Computed values

[PBEsol on HSE06 geometries] wurtzite AlN (P63mc), B on Al's site next to a vacancy of Al, charge -2, spin 1/2, about C1 symmetry, nucleus: Al with 4 N at 1.87 to 1.92 Å, 4.29 Å from the atom with the most spin (remark: the isotropic part lacks core polarization): isotropic component of the aluminum-27 hyperfine interaction = 13.3 MHz, ²⁷Al anisotropic hyperfine constant b (A∥ = a + 2b) = 2.86 MHz
[DD-PBE0 on HSE06 geometries] θ-Al2O3 (C2/m), vacancy of Al next to a vacancy of O, charge 0, spin 1/2, on the Al site with 4 O at a mean 1.77 Å and the O site with 3 Al at a mean 1.83 Å, about Cs symmetry, nucleus: Al with 4 O at 1.75 to 1.81 Å, 3.13 Å from the atom with the most spin, mean of 2 alike (remark: the isotropic part lacks core polarization): isotropic component of the aluminum-27 hyperfine interaction = -1.04 MHz, ²⁷Al anisotropic hyperfine constant b (A∥ = a + 2b) = 0.59 MHz